r2SCAN+rVV10 predicts that B20 nickel monosilicide(001) (t_film = 8.9 Å) (remark: doubtful: it includes the strain energy of another functional's geometry) has a surface energy of 1.21 J/m². BLYP predicts that Ga1 N3 Sc2(001) in I4/mmm (t_film = 13.2 Å) (remark: doubtful: it includes the strain energy of another functional's geometry) has a surface energy of 0.63 J/m². PET-OMat-S (machine-learned potential) predicts that S1 Se1 Tl1 Yb1(11-20) in R3m (t_film = 6.3 Å) has a surface energy of 0.62 J/m². DFT-PBEsol predicts that In3 Ni2(0001) in P-3m1 (t_film = 10.7 Å) (remark: doubtful: it includes the strain energy of another functional's geometry) has a surface energy of 1.33 J/m². MEAM (force field) predicts that Co2 Cu1(100) in C2/m (t_film = 9.0 Å) has a surface energy of 1.68 J/m². r2SCAN+rVV10 gives Cu1 Ni1 Ti1 Zn1(110) in P4mm (t_film = 8.6 Å) (remark: doubtful: it includes the strain energy of another functional's geometry) a surface energy of 1.77 J/m². BLYP predicts that the (10-10) surface of LuS in P63/mmc (12.5 Å film) (remark: doubtful: it includes the strain energy of another functional's geometry) has a surface energy of 0.62 J/m². DFT-PBEsol predicts that Pt2 Y1 Zr1(010) in Amm2 (t_film = 7.0 Å) has a surface energy of 1.57 J/m². DFT (LDA) predicts that the (11-20) surface of Y2C electride in R-3m (3.6 Å film) (remark: doubtful: it includes the strain energy of another functional's geometry) has a surface energy of 1.26 J/m². DFT (LDA) predicts that the (010) facet of HfSiO4 (hafnium silicate) in Cmmm (t_film = 6.5 Å) (remark: doubtful: it includes the strain energy of another functional's geometry) has a surface energy of 1.42 J/m². DFT-PBE gives Nb1 O4 W1(010) in Cmmm (t_film = 7.0 Å) a surface energy of 0.97 J/m². PET-MAD-S 1.6 (machine-learned potential) predicts that the (100) surface of FeB-type TiSi in Pnma (6.5 Å film) has a surface energy of 2.68 J/m². PET-OMat-S (machine-learned potential) gives Al2 Nb1 Ru4 Ti1(10-10) in R-3m (t_film = 5.0 Å) a surface energy of 2.62 J/m². SevenNet-l3i5 (machine-learned potential) predicts that As1 Ga1 P1 Tl1(11-20) in R3m (t_film = 6.2 Å) has a surface energy of 0.43 J/m². DFT (LDA) predicts that the (10-11) surface of BaCd2Sb2 in P-3m1 (3.7 Å film) (remark: doubtful: it includes the strain energy of another functional's geometry) has a surface energy of 0.54 J/m². DFT-PBE gives Co2 Ge1 Si1(001) in P21 (t_film = 13.5 Å) (remark: doubtful: it includes the strain energy of another functional's geometry) a surface energy of 1.73 J/m². rigid-ion Morse (force field) predicts that the (001) facet of bridgmanite (magnesium metasilicate) (t_film = 4.8 Å) has a surface energy of 1.76 J/m². DFT-r2SCAN predicts that fcc copper(001) (t_film = 5.4 Å) (remark: doubtful: it includes the strain energy of another functional's geometry) has a surface energy of 1.72 J/m². When Cu (Fm-3m) is measured, the mean surface energy is 1.67 J/m². SevenNet-l3i5 (machine-learned potential) gives the (010) surface of Nb2AsP in Imm2 (8.5 Å film) a surface energy of 2.23 J/m². r2SCAN+D3(BJ) predicts that Al1 As1 B1 Sb1(11-20) in R3m (t_film = 5.8 Å) (remark: doubtful: it includes the strain energy of another functional's geometry) has a surface energy of 1.08 J/m². RPBE predicts that Hg1 Se2 Zn1(11-20) in P3m1 (t_film = 6.2 Å) (remark: doubtful: it includes the strain energy of another functional's geometry) has a surface energy of 0.10 J/m². DFT-PBEsol gives the (110) surface of B2 CoAl in Pm-3m (12.0 Å film) a surface energy of 2.40 J/m². DFT-r2SCAN gives the (001) surface of rock-salt InN in Fm-3m (7.0 Å film) a surface energy of 0.99 J/m². DFT-PBEsol gives the (100) facet of SnSb (tin antimonide) in I-4m2 (t_film = 14.9 Å) a surface energy of 0.40 J/m².